Simulation summary

We ran DFT-PBEsol on a neutral vanadium-on-Ni antisite in AuNiV2 [No. 123] (calculated in a cell of 32 atoms) (remark: doubtful) and found that its net magnetic moment of the simulation cell (spin only) is 0.455 μ_B.

We ran DFT-PBEsol on a (110)-oriented slab of TiNaCs2Cl6 (thickness: approx. 11 Å) and found that its E_vac − EF is 3.89 eV.

We ran r2SCAN+rVV10 on Al4CoIr2(0001) surface [No. 166] (6.6 Å thick film) and found that its average DOS within approximately ±0.2 eV of the Fermi level is 0.528 states/eV per atom.

When SnGa2In2O8 [No. 12] is calculated with DFT (LDA), the calculated largest energy gap near the Fermi level is 1.571 eV and the calculated HOMO-LUMO gap is 1.571 eV.

We ran DFT-r2SCAN on In6NP5 [Pmm2] and found that its cell length a is 4.064 Å, its cell parameter along the b axis is 12.29 Å and its cell parameter along the c axis is 5.713 Å.

When Sn-site Sb (Sb_Sn) in PtSnS2Se2 [No. 5] (1/4 substitution) is calculated with DFT-PBEsol, the calculated HOMO-LUMO gap is 0.000 eV.

When AgNaF2 [No. 194] is calculated with DFT-r2SCAN, the median optical transition energy is 9.647 eV.

We ran DFT-PBEsol on the (11-20) surface of rhombohedral NdOF [R-3m] (3.9 Å film) and found that its mean nearest-neighbour distance is 2.217 Å, its distance between the top and bottom atomic planes of the slab is 2.092 Å and its shortest nearest-neighbor distance is 2.155 Å.

When Te-site Bi (Bi_Te) (next to 1 Al) in AlLaTe2 [No. 6] (1/12 substitution) is calculated with r2SCAN+D4+SOC, the substitution energy E_sub is 1.91 eV.

We ran BEEF-vdW on NiFe4(10-11) surface [No. 166] (4.2 Å thick film) and found that its E_vac − EF is 4.55 eV.

We ran DFT-PBEsol on Al4GaP2As3 [No. 119] and found that its single-crystal elastic constant C13 is 57.68 GPa, its single-crystal elastic constant C33 is 116.6 GPa, its single-crystal elastic constant C44 is 54.88 GPa, its polycrystalline Poisson's ratio ν (Hill average) is 0.266, its Vickers hardness HV from an empirical formula is 6.478 GPa and its longitudinal wave velocity of the polycrystalline aggregate is 6.167 km s⁻¹.

When CrVTaC2 [No. 160] is calculated with DFT-PBEsol, the single-crystal elastic constant C33 is 443.4 GPa, the single-crystal elastic constant C44 is 117.2 GPa, the polycrystalline Poisson's ratio ν (Hill average) is 0.288, the longitudinal wave velocity of the polycrystalline aggregate is 6.818 km s⁻¹, the aggregate shear-wave velocity VS is 3.719 km s⁻¹ and the ΘD (elastic) is 564.5 K.

We ran DFT-HSE06 on NbZr3C2N2(11-20) surface [No. 187] (4.8 Å thick film) and found that its E_vac − EF is 3.39 eV.

We ran DFT (LDA) on Se-site P (P_Se) (site 1 of 6) in Cd4GeSe6 [No. 9] (1/24 substitution) and found that its calculated largest energy gap near the Fermi level is 0.223 eV and its calculated HOMO-LUMO gap is 0.223 eV. In experiments on undoped Cd4GeSe6 (Cc), the band gap is 1.77 eV (single crystal, direct, photocurrent quantum yield spectra).

When Ir-site Ru (Ru_Ir) in Ir2TaTi5 [No. 115] (1/8 substitution) is calculated with MS1 (remark: doubtful: it includes the strain energy of another functional's geometry), the substitution energy E_sub is 1.24 eV.

We ran DFT-r2SCAN on IrMn2Si [No. 216] and found that its net spin moment is 1.96 μB per atom.